crystal & symmetry & system & functional & result \\
\hline
Lu2O3 & R-3c & (0001) surface, 9.8 Å film & r²SCAN+D3(BJ) & ionization energy 3.4 eV \\
Ir$_3$La$_2$MgGe$_4$ & C222, orthorhombic & - & GGA-PBEsol & density of states within about 0.4 eV of the Fermi level 0.581 states/eV per atom \\
Al$_3$Cu$_7$Ag$_2$ & Imm2, orthorhombic & - & GGA-PBEsol & density of states within about 0.4 eV of the Fermi level 0.287 states/eV per atom \\
Sn$_2$GaAu$_2$ & Cmc2$_1$, orthorhombic & (010) surface plane, d$_{slab}$ = 19.4 Å & r²SCAN+SOC & density of states within about 0.2 eV of the Fermi level 0.274 states/eV per atom \\